DFT results

r2SCAN predicts that O interstitial at the asymmetric Σ75 (3 -4 0)/(2 -11 10) grain boundary in bcc Mo (52.2°) (site ranked 1 of 142 by stability with a machine-learned interatomic potential (1 = most stable), 0.67 solute atoms/nm²) has a shortest O-Mo distance of 2.05 Å, a Bader charge of the O solute of -1.24 e and a Voronoi volume of the O solute of 12.0 Å³.